At the r2SCAN+rVV10 level, monoclinic Sr$_5$SnTe$_6$ (space group C2/m) (absolute temperature 300 K) shows an a-axis lattice thermal conductivity of 3.3 W m-1 K-1, a lattice thermal conductivity along the b axis of 3.1 W m-1 K-1 and a phonon thermal conductivity parallel to c of 3.3 W m-1 K-1.